First-principles data

amorphous Ge28Se50Te22 by r²SCAN with HSE06's shift (remark: a learned potential made the glass) -> RI at 1550 nm 2.887
amorphous Si63H37 at 2.067 g/cm³ by DFT-r2SCAN (remark: a learned potential made the glass) -> low-frequency dielectric constant 11.2
amorphous Si-Al-Y-O (cation ratio Si:Al:Y = 59:35:6) by r²SCAN+rVV10 (remark: a learned potential made the glass) -> density ρ 2.634 g/cm³, elastic modulus 78.5 GPa, average cation coordination number 4.24, mean bond length 1.744 Å, formation energy relative to the pure elements -3.06 eV atom⁻¹
amorphous Fe-B-Si (28 at.% B and 12 at.% Si, balance Fe) by DFT-r2SCAN (remark: a learned potential made the glass) -> density ρ 6.756 g/cm³, mean coordination 11.9, mean bond length 2.406 Å, formation energy relative to the pure elements -0.0523 eV atom⁻¹
amorphous Si-P-O (cation ratio Si:P = 89:11) by r²SCAN+rVV10 (remark: a learned potential made the glass) -> density ρ 2.312 g/cm³, elastic modulus 68.3 GPa, average cation coordination number 4.01, mean bond length 1.612 Å, formation energy relative to the pure elements -2.88 eV atom⁻¹
amorphous SiB0.714C1.5N0.357 (density 2.914 g/cm³) by r²SCAN+rVV10 (remark: a learned potential made the glass) -> elastic modulus 317 GPa, mean bond length 1.749 Å, formation energy relative to the pure elements 0.0504 eV atom⁻¹, hydrostatic pressure P 4.2 GPa
amorphous Si32.5B1.7O62.5N3.3 by r²SCAN with HSE06's shift (remark: a learned potential made the glass) -> calculated band gap energy by the Tauc method 7.24 eV, RI at 633 nm 1.492
amorphous Si-Ba-Al-Zr-O (cation ratio Si:Ba:Al:Zr = 58:26:8:8) by r²SCAN with HSE06's shift (remark: a learned potential made the glass) -> calculated band gap energy by the Tauc method 5.94 eV, RI at 633 nm 1.635
amorphous Si20B9.2Y9.2O49.2N12.3 by r²SCAN with HSE06's shift (remark: a learned potential made the glass) -> calculated band gap energy by the Tauc method 5.42 eV, RI at 633 nm 1.733
amorphous Li35Si30B27Al8 oxide by r²SCAN with HSE06's shift (remark: a learned potential made the glass) -> calculated band gap energy by the Tauc method 6.88 eV, RI at 633 nm 1.535
amorphous Te-Si-S (26 at.% Si and 24 at.% S, balance Te) by r²SCAN+rVV10 (remark: a learned potential made the glass) -> density ρ 3.850 g/cm³, elastic modulus 13.9 GPa, mean coordination 2.56, mean bond length 2.434 Å, formation energy relative to the pure elements -0.195 eV atom⁻¹
amorphous Si17.8Y11.4Al6.7B3.6O45.4N15.1 by r²SCAN+rVV10 (remark: a learned potential made the glass) -> density ρ 3.526 g/cm³, elastic modulus 111 GPa, average cation coordination number 4.67, mean bond length 1.945 Å, formation energy relative to the pure elements -2.74 eV atom⁻¹
amorphous Se-Te-Ge (32 at.% Te and 5 at.% Ge, balance Se) by r²SCAN+rVV10 (remark: a learned potential made the glass) -> density ρ 4.806 g/cm³, elastic modulus 14.6 GPa, mean coordination 2.17, mean bond length 2.523 Å, formation energy relative to the pure elements 0.0597 eV atom⁻¹
amorphous B-Si-Al-Ca-O (cation ratio B:Si:Al:Ca = 50:36:8:6) by r²SCAN with HSE06's shift (remark: a learned potential made the glass) -> calculated band gap energy by the Tauc method 7.54 eV, RI at 633 nm 1.481
amorphous Ge-Se-Te (35 at.% Se and 29 at.% Te, balance Ge) by DFT-r2SCAN (remark: a learned potential made the glass) -> low-frequency dielectric constant 16.5
amorphous Fe-P-Nb (15 at.% P and 10 at.% Nb, balance Fe) by DFT-r2SCAN (remark: a learned potential made the glass) -> density ρ 7.431 g/cm³, mean coordination 12.3, mean bond length 2.608 Å, formation energy relative to the pure elements -0.0744 eV atom⁻¹
amorphous Fe85B15 by DFT-r2SCAN (remark: a learned potential made the glass) -> density ρ 7.419 g/cm³, mean coordination 12.2, mean bond length 2.500 Å, formation energy relative to the pure elements 0.0642 eV atom⁻¹
amorphous Ti-La-Hf-O (cation ratio Ti:La:Hf = 50:44:6) by r²SCAN with HSE06's shift (remark: a learned potential made the glass) -> calculated band gap energy by the Tauc method 4.57 eV, RI at 633 nm 2.149
amorphous SiB6.333C6.667N2.667 (density 3.247 g/cm³) by r²SCAN with HSE06's shift (remark: a learned potential made the glass; this method failed a lab check: refractive index) -> RI at 633 nm 3.069
amorphous As-Se-Sn-Sb (30 at.% Se, 15 at.% Sn and 5 at.% Sb, balance As) by r²SCAN with HSE06's shift (remark: a learned potential made the glass) -> RI at 1550 nm 4.210
amorphous Si37.9Zr2O21.1N39.1 by r²SCAN with HSE06's shift (remark: a learned potential made the glass) -> calculated band gap energy by the Tauc method 4.13 eV, RI at 633 nm 1.898
amorphous La-Zr-Ti-O (cation ratio La:Zr:Ti = 50:36:14) by r²SCAN+rVV10 (remark: a learned potential made the glass) -> density ρ 5.810 g/cm³, elastic modulus 110 GPa, average cation coordination number 6.62, mean bond length 2.308 Å, formation energy relative to the pure elements -3.70 eV atom⁻¹
amorphous Si-Ti-La-Zr-O (cation ratio Si:Ti:La:Zr = 51:25:18:6) by DFT-r2SCAN (remark: a learned potential made the glass) -> low-frequency dielectric constant 11.2
amorphous S-Se-Ge (35 at.% Se and 15 at.% Ge, balance S) by r²SCAN+rVV10 (remark: a learned potential made the glass) -> density ρ 3.087 g/cm³, elastic modulus 10.1 GPa, mean coordination 2.30, mean bond length 2.246 Å, formation energy relative to the pure elements -0.0582 eV atom⁻¹